Simulation summary

Within HISS, an interstitial H atom close to the interface between SiO₂ and 4H-SiC(1-100) (0.1 Å into the 4H-SiC from interface 1, bonded to 1 O at charge +1, bonded to 1 O at charge -1) (remark: one site in one model; the H stays a proton, with its electrons on the stack's own atoms; its depth differs with its charge; the same calculation in HSE06 missed its lab check) is found to have a Hubbard U of the defect level, U_eff, with q = 0 as the middle charge state of 0.54 eV. Within PBEsol + defect scattering theory, a Pt substitutional on Ni in nickel monoaluminide (space group Pm-3m) (remark: not checked against measurements; spin-orbit coupling would change it) is found to have a residual resistivity per atomic percent in the dilute limit of 0.881 μΩ cm per at.%. A surface O atom (bonded to 2 Ru, and to C of the adsorbate; 0.6 Å above the adsorbate-free surface's top heavy atom) beside intact adsorbed benzaldehyde on Ru(0001)-(2×2) with 0.25 ML of O in hcp sites (coverage = 0.99/nm2) was studied in r2SCAN ΔSCF on r2SCAN+rVV10 geometries (remark: its lab check passed, but had no case like this; a bond of the surface opens), where its Fermi-referenced O 1s XPS binding energy calibrated to a single measured peak equals 530.47 eV. the aqueous oxidation of the Ge-Si bond of GeH-Si at a corner of a ten-atom cage cut from silicon and capped with H, as on a (111) face, with Si elsewhere (a cluster model of SiGe) by H2O2 (3 more waters included explicitly, 1 mol dm⁻³ etchant, oxidation proceeds stepwise) was studied in LC-ωPBE-D3(BJ)/SMD//B3LYP-D4 (remark: this method missed its lab check; in ωB97M-V/SMD it lies below a neighboring minimum, so is no barrier from that side), where its first transition-state Gibbs energy referenced to infinitely separated reactants (silicon–oxygen bond formation and 2 hydrogen transfers, 25 °C) equals 101.5 kJ mol⁻¹.